We ran r2SCAN on ScAl2N3 (I-4m2, no. 119) (at a pressure of 2.5 GPa) (remark: without LO-TO splitting) and found that its highest-frequency Γ mode without LO–TO splitting is 775 cm⁻¹. We ran r2SCAN+D3(BJ)-ATM on MgGeSb2O8 (C2/m) (remark: without LO-TO splitting) and found that its highest-frequency Γ mode without LO–TO splitting is 833 cm⁻¹. When In2Ga3As4Sb (R3m) (-1% biaxial strain in the (0001) plane) is calculated with r2SCAN (remark: without LO-TO splitting), the highest-frequency Γ mode without LO–TO splitting is 254 cm⁻¹. We ran PET-OMat-S (machine-learned potential) on InGa3TiSb5 (R3m, no. 160) (remark: without LO-TO splitting) and found that its highest-frequency Γ mode without LO–TO splitting is 233 cm⁻¹. When B2 PdLi is calculated with HSE06 (remark: without LO-TO splitting), the highest-frequency Γ mode without LO–TO splitting is 362 cm⁻¹. We ran PBEsol on Al3BN2P2 (P-4m2) (at 12 GPa) (remark: without LO-TO splitting) and found that its highest-frequency Γ mode without LO–TO splitting is 763 cm⁻¹. When AuSn (P6/mmm, no. 191) (at the lattice parameters of CuSn) is calculated with r2SCAN (remark: without LO-TO splitting), the highest-frequency Γ mode without LO–TO splitting is 242 cm⁻¹. When hcp indium is calculated with PET-OMat-S (machine-learned potential) (remark: without LO-TO splitting), the highest-frequency Γ mode without LO–TO splitting is 100 cm⁻¹. When In3AlAs4 (I-42m, no. 121) is calculated with PBEsol (remark: without LO-TO splitting), the highest-frequency Γ mode without LO–TO splitting is 338 cm⁻¹. We ran PET-OMat-S (machine-learned potential) on Li2Mg2SbBi (P4mm) (remark: without LO-TO splitting) and found that its highest-frequency Γ mode without LO–TO splitting is 300 cm⁻¹. We ran rVV10 on HfZrSe2Te2 (P-6m2, no. 187) (remark: without LO-TO splitting) and found that its highest-frequency Γ mode without LO–TO splitting is 223 cm⁻¹. We ran r2SCAN on BaMgAg (P4/nmm, no. 129) (remark: without LO-TO splitting) and found that its highest-frequency Γ mode without LO–TO splitting is 203 cm⁻¹.